DFT results

formula, symmetry, system, theory, result, experiment
BaPd₃Sb₂, "C2/m, #12", -, "r²SCAN+rVV10, from the optical spectrum", free-carrier plasma frequency ω_p 3.10 eV, -
MgSnAsP, Cc, (20-1) surface, r²SCAN+rVV10, surface energy γ 0.84 J/m², -
(0 1 0) Sr₃Ga₂P₄ surface, "C2/c, #15", -, DFT-r2SCAN, surface energy γ 0.59 J/m², -
cubic palladium diselenide, -, -, optB86b-vdW, crystal density 7.29 g cm⁻³; energy relative to the most stable decomposition products 37 meV per atom; total DOS at the Fermi energy 0.57 per eV per atom, "PdSe2 (distorted pyrite-type orthorhombic, Pbca): density 6.77 g/cm³"
(1 1 0) Cd₂GeSiP₄ surface, "I-4, #82", -, DFT-r2SCAN, surface energy γ 0.76 J/m², -
Te₂SO₇, "Pmn2₁, #31", -, G0W0@r²SCAN, "computed minimum direct gap minus fundamental gap from G0W0, excluding exciton binding 0.08 eV", -
scheelite-type SrMoO4, I41/a, -, DFT-HSE06, computed minimum direct band gap 5.41 eV; crystal density 4.65 g cm⁻³; energy relative to the most stable decomposition products -267 meV per atom, density 4.662 g/cm³ (298 K)
(1 0 1) Ag₂MgGeS₄ surface, "I-4, #82", -, DFT-r2SCAN, surface energy γ 0.46 J/m², -